First-principles data

We ran HSEsol on a substitutional Na impurity at the Ga site (Na_Ga) in monoclinic Ga₂O₃ (in its lowest form at each charge) (remark: the supercell may bias an open shell's anisotropy; not checked against measurements) and found that its sensitivity of the defect formation energy to biaxial tensile strain in the (001) plane, charge state -1, electron chemical potential at the VBM is -151 meV/% and its formation energy strain slope, uniaxial tension ∥ [100], q = -1, E_F − E_VBM = 0 is -33 meV/%.

When an interstitial O atom (Oᵢ) in β-Si₃N₄ (in its lowest form at each charge) is calculated with DFT-HSE06 (remark: the supercell may bias an open shell's anisotropy; not checked against measurements), the sensitivity of the defect formation energy to biaxial tensile strain in the (001) plane, charge state +1, electron chemical potential at the VBM is -383 meV/%, the strain derivative of the defect formation energy for uniaxial stress along [100] (tensile strain positive), charge state +1, E_F at the VBM, minimum over defect orientations is -165 meV/% and the formation energy change per unit tensile strain under [100] uniaxial stress, highest value over orientations, q = +1, E_F at the valence band maximum is -47 meV/%.

We ran DFT-HSE06 on a substitutional W impurity at the Hf site next to an O vacancy (W_Hf–V_O) in monoclinic HfO₂ (in its lowest form at each charge) (remark: the supercell may bias an open shell's anisotropy; not checked against measurements) and found that its sensitivity of the defect formation energy to biaxial tensile strain in the (001) plane, charge state +1, electron chemical potential at the VBM is 134 meV/% and its formation energy strain slope, uniaxial tension ∥ [100], q = +1, E_F − E_VBM = 0 is 60 meV/%.

When F on O's site next to N on O's site in MgO (Fm-3m) (in its lowest form at each charge) is calculated with DFT-HSE06 (remark: the supercell may bias an open shell's anisotropy; not checked against measurements), the (dE_f/dε_∥)_min over orientations, (001) biaxial strain, tension positive, q = +1, E_F = E_VBM is -78 meV/%, the maximum dE_f/dε over defect orientations for biaxial tensile strain in the (001) plane, q = +1, E_F at the VBM is -60 meV/%, the strain derivative of the defect formation energy for uniaxial stress along [110] (tensile strain positive), charge state +1, E_F at the VBM, minimum over defect orientations is -53 meV/% and the formation energy change per unit tensile strain under [110] uniaxial stress, highest value over orientations, q = +1, E_F at the valence band maximum is -22 meV/%.

When a substitutional Si impurity at the In site next to an O self-interstitial (Si_In–Oᵢ) in bixbyite In₂O₃ (Ia-3, no. 206) (in its lowest form at each charge) is calculated with DD-r2SCAN (remark: the supercell may bias an open shell's anisotropy; not checked against measurements), the (dE_f/dε_∥)_min over orientations, (001) biaxial strain, tension positive, q = +2, E_F = E_VBM is 11 meV/%, the maximum dE_f/dε over defect orientations for biaxial tensile strain in the (001) plane, q = +2, E_F at the VBM is 75 meV/%, the strain derivative of the defect formation energy for uniaxial stress along [110] (tensile strain positive), charge state +2, E_F at the VBM, minimum over defect orientations is -87 meV/% and the formation energy change per unit tensile strain under [110] uniaxial stress, highest value over orientations, q = +2, E_F at the valence band maximum is 99 meV/%.

We ran HSEsol on a vacancy of Ca in CaF2 (Fm-3m) (in its lowest form at each charge) (remark: the supercell may bias an open shell's anisotropy; not checked against measurements) and found that its (dE_f/dε_∥)_min over orientations, (001) biaxial strain, tension positive, q = -1, E_F = E_VBM is -134 meV/%, its maximum dE_f/dε over defect orientations for biaxial tensile strain in the (001) plane, q = -1, E_F at the VBM is -58 meV/%, its strain derivative of the defect formation energy for uniaxial stress along [110] (tensile strain positive), charge state -1, E_F at the VBM, minimum over defect orientations is -39 meV/% and its formation energy change per unit tensile strain under [110] uniaxial stress, highest value over orientations, q = -1, E_F at the valence band maximum is -14 meV/%.

We ran DFT-r2SCAN on a substitutional Ge impurity at the Al site next to an O vacancy (Ge_Al–V_O) in α-Al₂O₃ (in its lowest form at each charge) (remark: the supercell may bias an open shell's anisotropy; not checked against measurements) and found that its slope of the defect formation energy versus biaxial strain in the (001) plane (tensile positive) for charge state 0 is -118 meV/%, its strain sensitivity of the defect formation energy under [100] uniaxial tensile stress, signed minimum over orientations (q = 0) is -60 meV/% and its maximum ∂E_form/∂ε over orientations, uniaxial tension along [100] with lateral relaxation, charge state 0 is -12 meV/%.

We ran DD-r2SCAN on Al on Hf's site next to C on O's site in HfZrO4 (Pc) (an ordered alloy, in its lowest form at each charge) (remark: the supercell may bias an open shell's anisotropy; not checked against measurements) and found that its slope of the defect formation energy versus biaxial strain in the (001) plane (tensile positive) for charge state 0 is -7 meV/% and its slope of defect formation energy vs. axial tensile strain, uniaxial stress in the [100] direction, q = 0 is 34 meV/%.